Calculated properties

r2SCAN predicts that orthorhombic GaZn2Y [Amm2] has a density of states within about 0.2 eV of the Fermi energy of 0.314 states/eV per atom.
PBEsol gives cubic AgTi3 [Pm-3n] (biaxially strained by -1% in the (001) plane) a density of states within about 0.2 eV of the Fermi energy of 1.179 states/eV per atom, an E_strain of 2.723 meV atom⁻¹ and an avg. in-plane stress (+ = tension) of -2.749 GPa.
SCAN predicts that monoclinic CrTiLi2S4 [P2/m] has a density of states within about 0.2 eV of the Fermi energy of 0.195 states/eV per atom, a spin polarization around the Fermi energy of 80.62 % and a maximum local spin moment of 3.045 Bohr magnetons.
WC gives tetragonal PdZnSrGe2 [I-4m2] (keeping the SrMgPdGe2 lattice) a density of states within about 0.2 eV of the Fermi energy of 0.375 states/eV per atom.
LDA (VWN) predicts that trigonal SnGe3C2 [P3m1] (biaxially strained by +1.6% in the (0001) plane) has a density of states within about 0.2 eV of the Fermi energy of 0.113 states/eV per atom.
LDA predicts that tetragonal ZnAg2Au [P4/mmm] has a density of states within about 0.2 eV of the Fermi energy of 0.293 states/eV per atom and a mean magnitude of the group velocity on the Fermi surface of 10.62 10⁵ m/s.
r2SCAN gives CrB-type tantalum monoboride (under +4.5% shear between [100] and [010]) a density of states within about 0.2 eV of the Fermi energy of 0.197 states/eV per atom, a mean magnitude of the group velocity on the Fermi surface of 6.846 10⁵ m/s, an E_strain of 17.64 meV atom⁻¹ and a shear component of the stress tensor of 11.25 GPa.
LDA predicts that tetragonal NbTaTi [I4mm] has a density of states within about 0.2 eV of the Fermi energy of 1.762 states/eV per atom, a mean magnitude of the group velocity on the Fermi surface of 3.339 10⁵ m/s, a ħω_p (directional average) of 6.520 eV, an ωp (basal plane) of 7.035 eV, a bare c-axis plasma frequency ωp,c of 5.342 eV and a ρ × λ (directional average) of 4.730 10⁻¹⁶ Ω m².